Computed values

Task: estimate the r2SCAN meta-GGA result for Ag1 Cl5 Cs2 Sn1 in Ima2.
Answer: computed least direct gap 3.07 eV

Task: estimate the HSE06 hybrid DFT result for Cl6 Cu1 Nb1 in R3.
Answer: computed least direct gap 1.89 eV

Task: estimate the HSE06 hybrid DFT result for HfZrO4 in P-4m2.
Answer: computed least direct gap 6.04 eV

Q: What does HSE06 hybrid DFT give for Br1 F4 I1 Sb2 in Pm?
A: The computed least direct gap is 4.21 eV.

Task: estimate the r2SCAN meta-GGA result for Na3 O4 P1 in Pnma.
Answer: computed least direct gap 4.93 eV

Q: What does HSE06 hybrid DFT give for Li1 Te1 Tl1 in F$\bar{4}$3m?
A: The computed least direct gap is 1.20 eV.

Task: estimate the HSE06 hybrid DFT result for Bi1 O4 P1 in I4$_{1}$/amd.
Answer: computed least direct gap 6.03 eV

Task: estimate the r2SCAN+rVV10 result for Cr1 I5 Ni1 in Cm.
Answer: computed least direct gap 0.65 eV

Q: What does r2SCAN meta-GGA give for Cl1 O4 S1 Sb1 in P2$_{1}$/m?
A: The computed least direct gap is 4.54 eV.

Q: What does r2SCAN+rVV10 give for Al1 Na3 O8 P2 in P$\bar{4}$c2?
A: The computed least direct gap is 5.20 eV.

Task: estimate the HSE06+D3 result for YMgCBr in P-3m1.
Answer: computed least direct gap 2.83 eV, density 4.50 g/cm³ and energy above competing phases 32 meV/atom

Q: What does HSE06 hybrid DFT give for F5 Hg3 O1 Ta1 in P1?
A: The computed least direct gap is 3.19 eV.